Computed values

Calculations on Al-site Ta in YAl3N4 (Cm) (chemically ordered alloy, 2a site, 4 N neighbors, mean bond length 1.95 Å) with r2SCAN with HSE06 band edges yield a highest stable charge of 2 e and a lowest stable charge of 0.00 e.

With transition-state theory on optB88-vdW//r2SCAN+rVV10, we obtain for the reaction Mo(CO)6 → MoC6O6(NH2)* (in which the surface's Si-N bond parts, with what it took from the surface in brackets) at a full inhibitor layer of 1,2,4-triazole (bound by triazole + NH2* → C2H2N3* + NH3; 3.4 per nm²) on a-Si3N4 with an areal density of 4.3 per nm² for NH2 and 4.3 per nm² for NH (1.16 nm² supercell, gas pressure 10 Pa) (remark: not checked against measurements; its edge-sharing tetrahedra may be unusually reactive; one patch of a glass that a learned potential made; the slab has a lower form; with estimated vibrations) a log10 of the net rate per site in s⁻¹, ignoring competing reactions (150 °C) of -15.5, a log10 of the net rate per site in s⁻¹, ignoring competing reactions (250 °C) of -12.6 and a log10 of the net rate per site in s⁻¹, ignoring competing reactions (350 °C) of -10.8.

With HISS, we obtain for the O-site Cl dopant in amorphous InGaZnO (In/Ga/Zn = 2/1/1) (EF = EC, with ½Cl2 and ½O2 as reference states) (remark: a learned potential made the glass; not checked against measurements; some of its traps are shallow in r2SCAN, and may ionise in a larger cell) a standard deviation over sites of the formation energy (charge -1) of 0.67 eV.

Calculations on Co(CH3CH(CH2)CH3)(tmeda)Cl adsorbed on Al/Co-terminated CoAl(110) (tmeda: tetramethylethylenediamine) with optB88-vdW//rev-vdW-DF2 (remark: the same calculation in rev-vdW-DF2 missed its lab check; a bond is so stretched that an adsorbate may be little more than its pieces) yield a formation energy (against Co(s), CH4(g), NH3(g), HCl(g) and H2(g)) of 6.05 eV.

Calculations on splitting of chemisorbed CH2C(CH2)C(CH2)CH2 into adsorbed CH2C(CH)C(CH2)CH2 and a hydrogen adatom on Al-terminated RuAl(100) with r2SCAN+rVV10//rev-vdW-DF2 (remark: the same calculation in rev-vdW-DF2 missed its lab check) yield an activation barrier from the adsorbed reactant of 1.90 eV.

With rev-vdW-DF2//r2SCAN+rVV10, we obtain for the reaction Hf(acac)3* + F* + Hacac(g) → Hf(acac)4* + HF(g) at a top Hf atom (originally bonded to already come out onto the surface, 6.3 Å from its site, and has 6 F) on fluorinated (-111)-oriented slab of monoclinic HfO2 with 18.3 × 10¹⁴ fluorine atoms per cm² (1.31 nm² cell of a rebuilt version of the surface) (remark: not checked against measurements; a state may be metastable; crowded by its periodic images; the surface has many rebuilt forms, and lower ones may exist; the surface is metastable, as it has a lower form) a reaction energy of the ligand's uptake of 0.79 eV.

With HISS, we obtain for a vacant In site neighboring Zn-site Li in InGaZnO4 (P2/m) (ordered cation arrangement, at the In site with 6 O nearest neighbours, mean distance 2.19 Å, net magnetization 2 μB in charge state -2 and 1 μB in charge state -3) (remark: one charge is never the lowest (negative U); the pair isn't bound at some charges; from an extrapolated curve; such barriers missed their lab check, and real ones can be far lower) a classical capture barrier from the configuration-coordinate curves (hole capture at charge -3) of 0.14 eV.

With PBEsol + Boltzmann transport, we obtain for Ti2PbC MAX phase (remark: the same calculation in r2SCAN missed its lab check) an electron mean free path at 295 K, as ρλ over the phonon-limited resistivity (along a) of 7.21 nm, an electron mean free path at 295 K, as ρλ over the phonon-limited resistivity (along c) of 6.94 nm, a current-weighted electron mean free path at 295 K (along a) of 7.87 nm and a current-weighted electron mean free path at 295 K (along c) of 7.51 nm.

With PBEsol on rescaled r2SCAN geometries (VASP), we obtain for one V atom in place of Si at a (4,4) stacking fault (quadruple Shockley type) on the (0001) plane of SiC (P63mc) (4H, Zhdanov sequence running toward the Si face, q = +1, with respect to the same defect at the bulk cubic site on the polar fault's low-energy side) (remark: not checked against measurements; uncertain by about 0.01 eV from the potential step across the fault) a site energy (0.9 Å from the fault's middle towards the anion face, in hexagonal stacking) of 0.105 eV, a site energy (1.6 Å from the fault's middle towards the cation face, in cubic stacking) of 0.130 eV and a site energy (3.5 Å from the fault's middle towards the anion face, in cubic stacking) of 0.057 eV.

Calculations on a free-standing (100) slab of monoclinic (P21/c) HfO2 with 8 cation layers (clean surface) with r2SCAN+rVV10 (remark: not checked against measurements) yield a spacing between cation layers 1 and 2 (counted from the surface, mean of both faces) of 2.190 Å, a spacing between cation layers 2 and 3 (counted from the surface, mean of both faces) of 2.786 Å, a spacing between cation layers 3 and 4 (counted from the surface, mean of both faces) of 2.236 Å and a spacing between cation layers 4 and 5 (counted from the surface, mean of both faces) of 2.783 Å.

Calculations on the gas-phase dissociation PMe2(NCO) → PMe(NCO) + CH3 with B2GP-PLYP-D3(BJ)//ωB97X-D3(BJ) (remark: not checked against measurements) yield a bond dissociation energy at 0 K of 2.95 eV.

With HSE06+rVV10 on r2SCAN+rVV10 geometries, we obtain for Pd adatom on a free-standing graphene sheet with a C monovacancy edged by 3 N dopants, one on each rim site (remark: not checked against measurements) a barrier to pass through the sheet from where it lands of 3.07 eV.